Calculated properties

- Ti3VAl2N2 [#156]: PBEsol electronic density of states near the Fermi level (within about 0.2 eV) 0.540 states/eV per atom, G_VRH 129.2 GPa, E_Hill 309.6 GPa, elastic stiffness coefficient c11 335.3 GPa, elastic stiffness coefficient c12 76.47 GPa, elastic stiffness coefficient c13 98.88 GPa
- half-Heusler ZrCoBi, uniaxially strained by -1% along [110]: HSE06 calculated minimum direct band gap 2.316 eV
- PtPdNi2Si2 [P3m1]: PBEsol (remark: without LO-TO splitting) highest phonon wavenumber at q = 0 (without LO–TO splitting) 385 cm-1
- Sn3SiGe4 [#38]: TM formation enthalpy 0.09 eV per atom
- Rb2LiBi [#63]: HSE06 calculated band gap 0.80 eV
- LaNi5Al2 [#139]: PET-OMat-S (machine-learned potential) G_VRH 38.73 GPa, E_Hill 104.6 GPa, elastic stiffness coefficient c11 187.4 GPa, elastic stiffness coefficient c12 65.06 GPa, elastic stiffness coefficient c13 97.31 GPa, elastic stiffness coefficient c33 158.9 GPa
- HfZrCr2Mo2 [#44]: PBEsol polycrystalline longitudinal elastic wave velocity v_l 5.440 km/s, v_t (polycrystal) 2.576 km/s, Debye temperature from elastic constants 341.8 K
- WRu2Ga [P4/mmm]: WC volume per atom 14.1 Å³/atom
- InB4NAs4 [#160], (10-10) biaxial strain, ε = -1.2%: vdW-DF2 volume per atom 15.1 Å³/atom
- Ta4NbW [#12]: r2SCAN volume per atom 17.6 Å³/atom
- Na2AlF5 [#123]: HSE06 volume per atom 13.6 Å³/atom
- Ti2Si [#129]: PET-OMat-S (machine-learned potential) volume per atom 15.8 Å³/atom
- Cu4Si [#87], uniaxially strained by +0.75% along [001]: PBEsol minimum optical phonon frequency ω_min at the Γ point (imaginary modes negative) 132.4 cm-1
- RuPt3Ni2 [#156]: LDA (VWN) total magnetic moment per atom 0.29 μ_B/atom
- Ti2AgAl3 [#65], (010) biaxial strain, ε = +0.75%: HSE06 calculated band gap 0.00 eV
- LaAg2GeSi [I4mm], +2.4% biaxial strain in the (001) plane: SevenNet-0 (machine-learned potential) volume per atom 21.0 Å³/atom